Simulation summary

Q: What does r2SCAN give for a (100) slab of monoclinic EuRuSi2 [P21/m, #11]?
A: The surface energy σ is 1.37 J/m2.

Task: estimate the r2SCAN result for a (211) slab of tetragonal Cd8LiNi4 [I4/mmm, #139] (no spin).
Answer: surface energy σ 1.03 J/m2

Task: estimate the r2SCAN result for a (21-31) slab of hexagonal AlCuY [P-62m, #189].
Answer: surface energy σ 1.48 J/m2

Q: What does r2SCAN give for the (110) surface of Co [Fm-3m]?
A: The surface energy σ is 2.75 J/m2.
As measured, Co (Fm-3m) has a mean surface energy of 2.282 J/m² (high temperature, near melting point).

Q: What does r2SCAN give for the (012) surface of Cu27Ag13 [P1]?
A: The surface energy σ is 1.31 J/m2.

Task: estimate the r2SCAN result for a (111) slab of orthorhombic Ga3Zr2 [Fdd2, #43].
Answer: surface energy σ 1.77 J/m2

Task: estimate the r2SCAN+rVV10 result for a (102) slab of defect chalcopyrite Ga2Te4Zn [I-4, #82].
Answer: surface energy σ 0.53 J/m2

Q: What does r2SCAN give for a (001) slab of tetragonal PrRu2Si2 [I4/mmm, #139]?
A: The surface energy σ is 1.47 J/m2.

Q: What does r2SCAN+rVV10 give for a (211) slab of chalcopyrite As2BeGe?
A: The surface energy σ is 1.16 J/m2.

Task: estimate the r2SCAN result for a (201) slab of monoclinic GeO8Ti3 [P2/m, #10].
Answer: surface energy σ 0.71 J/m2

Q: What does r2SCAN give for a (0001) slab of hexagonal GeMn3 [P63/mmc, #194]?
A: The surface energy σ is 1.26 J/m2.

Task: estimate the r2SCAN result for a (103) slab of tetragonal CuLaOSe [P4/nmm, #129].
Answer: surface energy σ 0.74 J/m2

Q: What does r2SCAN give for a (101) slab of tetragonal BiCuOTe [P4/nmm, #129]?
A: The surface energy σ is 0.37 J/m2.

Task: estimate the r2SCAN result for a (013) slab of orthorhombic Mo3Ti [Immm, #71].
Answer: surface energy σ 3.10 J/m2

Task: estimate the r2SCAN result for a (121) slab of orthorhombic BaMg5Tl2 [Immm, #71].
Answer: surface energy σ 0.66 J/m2

Task: estimate the r2SCAN result for a (10-14) slab of NASICON-type AgHf2O12P3.
Answer: surface energy σ 1.05 J/m2

Task: estimate the r2SCAN+rVV10 result for a (011) slab of orthorhombic Cu2GeTe3 [Imm2, #44].
Answer: surface energy σ 0.54 J/m2

Task: estimate the r2SCAN result for a (10-12) slab of hexagonal Ge3Sc5 [P63/mcm, #193].
Answer: surface energy σ 1.36 J/m2

Task: estimate the r2SCAN result for a (110) slab of monoclinic GaGeO3 [P21/c, #14] (remark: perhaps lowered by a distortion).
Answer: surface energy σ 0.53 J/m2

Q: What does r2SCAN give for a (010) slab of pyroxene-type BiGaO3 (another cut) (remark: may be polar)?
A: The surface energy σ is 1.99 J/m2.

Q: What does r2SCAN give for a (101) slab of orthorhombic BaCu2Ge [Pmmn, #59]?
A: The surface energy σ is 0.73 J/m2.

Task: estimate the r2SCAN result for a (021) slab of orthorhombic Fe3In [Pmmn, #59] (remark: perhaps lowered by a distortion).
Answer: surface energy σ 1.45 J/m2

Q: What does r2SCAN give for a (100) slab of cubic AlCu2Ti [Fm-3m, #225]?
A: The surface energy σ is 2.14 J/m2.

Q: What does r2SCAN give for a (001) slab of tetragonal LiNpSb2 [P4/nmm, #129]?
A: The surface energy σ is 0.84 J/m2.